Calculated properties

Q: What does r2SCAN shifted to the HSE06 gap give for Na4ZnP6O18·6H2O [P-1, triclinic]?
A: The photon energy at which the direct absorption coefficient reaches 1 μm⁻¹ is 7.83 eV, the computed energy difference ΔE (absorption onset minus band gap) is 0.68 eV, the photon energy at which the direct absorption coefficient reaches 10 μm⁻¹ is 8.94 eV, the coefficient of direct absorption for 589 nm light is 0.00 per μm and the η_max of an ideal 0.5 μm thick solar cell (direct transitions only) is 0.0 %.

Q: What does r2SCAN shifted to the HSE06 gap give for Ag2Cd(CO3)2 [R-3, rhombohedral]?
A: The photon energy at which the direct absorption coefficient reaches 1 μm⁻¹ is 4.30 eV, the computed energy difference ΔE (absorption onset minus band gap) is 1.24 eV, the photon energy at which the direct absorption coefficient reaches 10 μm⁻¹ is 5.76 eV, the coefficient of direct absorption for 589 nm light is 0.00 per μm and the η_max of an ideal 0.5 μm thick solar cell (direct transitions only) is 0.2 %.

Task: estimate the r2SCAN shifted to the HSE06 gap result for RaPu(PO4)2 [C2/c, monoclinic].
Answer: photon energy at which the direct absorption coefficient reaches 1 μm⁻¹ 3.31 eV, computed energy difference ΔE (absorption onset minus band gap) 0.05 eV, photon energy at which the direct absorption coefficient reaches 10 μm⁻¹ 4.37 eV, coefficient of direct absorption for 589 nm light 0.00 per μm and η_max of an ideal 0.5 μm thick solar cell (direct transitions only) 2.0 %

Task: estimate the r2SCAN shifted to the HSE06 gap result for Na7BiO6 [C2/m, monoclinic].
Answer: photon energy at which the direct absorption coefficient reaches 1 μm⁻¹ 3.14 eV, computed energy difference ΔE (absorption onset minus band gap) 0.39 eV, photon energy at which the direct absorption coefficient reaches 10 μm⁻¹ 3.51 eV, coefficient of direct absorption for 589 nm light 0.00 per μm and η_max of an ideal 0.5 μm thick solar cell (direct transitions only) 3.0 %

Task: estimate the r2SCAN shifted to the HSE06 gap result for Cu2GaAlO4 [P-3m1].
Answer: photon energy at which the direct absorption coefficient reaches 1 μm⁻¹ 4.01 eV, computed energy difference ΔE (absorption onset minus band gap) 1.12 eV, photon energy at which the direct absorption coefficient reaches 10 μm⁻¹ 4.13 eV, coefficient of direct absorption for 589 nm light 0.00 per μm and η_max of an ideal 0.5 μm thick solar cell (direct transitions only) 0.0 %

Q: What does r2SCAN+rVV10 shifted to the HSE06 gap give for C14H8Cl2N2O2 [P21/c]?
A: The photon energy at which the direct absorption coefficient reaches 1 μm⁻¹ is 3.59 eV, the computed energy difference ΔE (absorption onset minus band gap) is 0.42 eV, the photon energy at which the direct absorption coefficient reaches 10 μm⁻¹ is 3.64 eV, the coefficient of direct absorption for 589 nm light is 0.00 per μm and the η_max of an ideal 0.5 μm thick solar cell (direct transitions only) is 1.2 %.

Task: estimate the r2SCAN+rVV10 shifted to the HSE06 gap result for C9H3Co2FO6 [C2/c, monoclinic].
Answer: photon energy at which the direct absorption coefficient reaches 1 μm⁻¹ 4.33 eV, computed energy difference ΔE (absorption onset minus band gap) 0.07 eV, photon energy at which the direct absorption coefficient reaches 10 μm⁻¹ 5.26 eV, coefficient of direct absorption for 589 nm light 0.00 per μm and η_max of an ideal 0.5 μm thick solar cell (direct transitions only) 0.0 %

Q: What does r2SCAN shifted to the HSE06 gap give for AlNbO4 [Pbcn]?
A: The photon energy at which the direct absorption coefficient reaches 1 μm⁻¹ is 4.47 eV, the computed energy difference ΔE (absorption onset minus band gap) is 0.22 eV, the photon energy at which the direct absorption coefficient reaches 10 μm⁻¹ is 4.63 eV, the coefficient of direct absorption for 589 nm light is 0.00 per μm and the η_max of an ideal 0.5 μm thick solar cell (direct transitions only) is 0.0 %.

Task: estimate the r2SCAN shifted to the HSE06 gap result for Gd2Si2O7 [P4_12_12, tetragonal].
Answer: photon energy at which the direct absorption coefficient reaches 1 μm⁻¹ 6.89 eV, computed energy difference ΔE (absorption onset minus band gap) 0.25 eV, photon energy at which the direct absorption coefficient reaches 10 μm⁻¹ 7.06 eV, coefficient of direct absorption for 589 nm light 0.00 per μm and η_max of an ideal 0.5 μm thick solar cell (direct transitions only) 0.0 %

Task: estimate the r2SCAN shifted to the HSE06 gap result for YAgOS [Pcca].
Answer: photon energy at which the direct absorption coefficient reaches 1 μm⁻¹ 3.33 eV, computed energy difference ΔE (absorption onset minus band gap) 0.09 eV, photon energy at which the direct absorption coefficient reaches 10 μm⁻¹ 3.72 eV, coefficient of direct absorption for 589 nm light 0.00 per μm and η_max of an ideal 0.5 μm thick solar cell (direct transitions only) 2.1 %

Q: What does r2SCAN+rVV10 shifted to the HSE06 gap give for RbAuSiS3 [C2/m]?
A: The photon energy at which the direct absorption coefficient reaches 1 μm⁻¹ is 3.34 eV, the computed energy difference ΔE (absorption onset minus band gap) is 0.65 eV, the photon energy at which the direct absorption coefficient reaches 10 μm⁻¹ is 4.33 eV, the coefficient of direct absorption for 589 nm light is 0.00 per μm and the η_max of an ideal 0.5 μm thick solar cell (direct transitions only) is 2.2 %.

Task: estimate the r2SCAN shifted to the HSE06 gap result for NaIn(TeO3)2 [Pbca, orthorhombic].
Answer: photon energy at which the direct absorption coefficient reaches 1 μm⁻¹ 4.59 eV, computed energy difference ΔE (absorption onset minus band gap) 0.25 eV, photon energy at which the direct absorption coefficient reaches 10 μm⁻¹ 4.80 eV, coefficient of direct absorption for 589 nm light 0.00 per μm and η_max of an ideal 0.5 μm thick solar cell (direct transitions only) 0.0 %

Task: estimate the r2SCAN shifted to the HSE06 gap result for NaInHfF6 [P-31c].
Answer: photon energy at which the direct absorption coefficient reaches 1 μm⁻¹ 5.32 eV, computed energy difference ΔE (absorption onset minus band gap) 0.01 eV, photon energy at which the direct absorption coefficient reaches 10 μm⁻¹ 5.61 eV, coefficient of direct absorption for 589 nm light 0.00 per μm and η_max of an ideal 0.5 μm thick solar cell (direct transitions only) 0.0 %

Q: What does r2SCAN shifted to the HSE06 gap give for Pr4Si2O7Se3 [I4_1/amd, tetragonal] (remark: 4f levels left out)?
A: The photon energy at which the direct absorption coefficient reaches 1 μm⁻¹ is 3.38 eV, the computed energy difference ΔE (absorption onset minus band gap) is 0.13 eV, the photon energy at which the direct absorption coefficient reaches 10 μm⁻¹ is 3.76 eV, the coefficient of direct absorption for 589 nm light is 0.00 per μm and the η_max of an ideal 0.5 μm thick solar cell (direct transitions only) is 1.8 %.

Task: estimate the r2SCAN+rVV10 shifted to the HSE06 gap result for CsBe2SbCl8 [R-3, rhombohedral].
Answer: photon energy at which the direct absorption coefficient reaches 1 μm⁻¹ 4.33 eV, computed energy difference ΔE (absorption onset minus band gap) 0.09 eV, photon energy at which the direct absorption coefficient reaches 10 μm⁻¹ 4.33 eV, coefficient of direct absorption for 589 nm light 0.00 per μm and η_max of an ideal 0.5 μm thick solar cell (direct transitions only) 0.0 %

Q: What does r2SCAN+rVV10 shifted to the HSE06 gap give for C4H6BF4LiO2 [P2_12_12_1, orthorhombic]?
A: The photon energy at which the direct absorption coefficient reaches 1 μm⁻¹ is 7.49 eV, the computed energy difference ΔE (absorption onset minus band gap) is 0.01 eV, the photon energy at which the direct absorption coefficient reaches 10 μm⁻¹ is 7.76 eV, the coefficient of direct absorption for 589 nm light is 0.00 per μm and the η_max of an ideal 0.5 μm thick solar cell (direct transitions only) is 0.0 %.

Q: What does r2SCAN+rVV10 shifted to the HSE06 gap give for C11H12ClO4P [P-1, triclinic]?
A: The photon energy at which the direct absorption coefficient reaches 1 μm⁻¹ is 3.53 eV, the computed energy difference ΔE (absorption onset minus band gap) is 0.01 eV, the photon energy at which the direct absorption coefficient reaches 10 μm⁻¹ is 4.05 eV, the coefficient of direct absorption for 589 nm light is 0.00 per μm and the η_max of an ideal 0.5 μm thick solar cell (direct transitions only) is 1.1 %.

Q: What does r2SCAN+rVV10 shifted to the HSE06 gap give for CsAlP2Se2S5 [C2]?
A: The photon energy at which the direct absorption coefficient reaches 1 μm⁻¹ is 3.06 eV, the computed energy difference ΔE (absorption onset minus band gap) is 0.01 eV, the photon energy at which the direct absorption coefficient reaches 10 μm⁻¹ is 3.37 eV, the coefficient of direct absorption for 589 nm light is 0.00 per μm and the η_max of an ideal 0.5 μm thick solar cell (direct transitions only) is 3.7 %.

Task: estimate the r2SCAN+U+rVV10 shifted to the HSE06 gap result for CsRbFeCl4 [P-1, triclinic].
Answer: photon energy at which the direct absorption coefficient reaches 1 μm⁻¹ 3.94 eV, computed energy difference ΔE (absorption onset minus band gap) 0.29 eV, photon energy at which the direct absorption coefficient reaches 10 μm⁻¹ 5.79 eV, coefficient of direct absorption for 589 nm light 0.00 per μm and η_max of an ideal 0.5 μm thick solar cell (direct transitions only) 0.1 %

Task: estimate the r2SCAN shifted to the HSE06 gap result for CuTa2O6 [Pmmm, orthorhombic].
Answer: photon energy at which the direct absorption coefficient reaches 1 μm⁻¹ 3.65 eV, computed energy difference ΔE (absorption onset minus band gap) 0.42 eV, photon energy at which the direct absorption coefficient reaches 10 μm⁻¹ 4.70 eV, coefficient of direct absorption for 589 nm light 0.00 per μm and η_max of an ideal 0.5 μm thick solar cell (direct transitions only) 0.8 %

Task: estimate the r2SCAN+rVV10 shifted to the HSE06 gap result for Ag(NH3)Br [P2_1/m, monoclinic].
Answer: photon energy at which the direct absorption coefficient reaches 1 μm⁻¹ 3.88 eV, computed energy difference ΔE (absorption onset minus band gap) 0.31 eV, photon energy at which the direct absorption coefficient reaches 10 μm⁻¹ 5.08 eV, coefficient of direct absorption for 589 nm light 0.00 per μm and η_max of an ideal 0.5 μm thick solar cell (direct transitions only) 0.2 %

Q: What does r2SCAN+U shifted to the HSE06 gap give for KCrUO6 [P2_1/c, monoclinic]?
A: The photon energy at which the direct absorption coefficient reaches 1 μm⁻¹ is 3.51 eV, the computed energy difference ΔE (absorption onset minus band gap) is 0.00 eV, the photon energy at which the direct absorption coefficient reaches 10 μm⁻¹ is 4.51 eV, the coefficient of direct absorption for 589 nm light is 0.00 per μm and the η_max of an ideal 0.5 μm thick solar cell (direct transitions only) is 1.2 %.

Task: estimate the r2SCAN shifted to the HSE06 gap result for CaMg2Al6O12 [P-6, hexagonal].
Answer: photon energy at which the direct absorption coefficient reaches 1 μm⁻¹ 5.62 eV, computed energy difference ΔE (absorption onset minus band gap) 0.49 eV, photon energy at which the direct absorption coefficient reaches 10 μm⁻¹ 8.21 eV, coefficient of direct absorption for 589 nm light 0.00 per μm and η_max of an ideal 0.5 μm thick solar cell (direct transitions only) 0.0 %

Task: estimate the r2SCAN shifted to the HSE06 gap result for InNbO4 [Cmcm].
Answer: photon energy at which the direct absorption coefficient reaches 1 μm⁻¹ 5.61 eV, computed energy difference ΔE (absorption onset minus band gap) 0.70 eV, photon energy at which the direct absorption coefficient reaches 10 μm⁻¹ 6.31 eV, coefficient of direct absorption for 589 nm light 0.00 per μm and η_max of an ideal 0.5 μm thick solar cell (direct transitions only) 0.0 %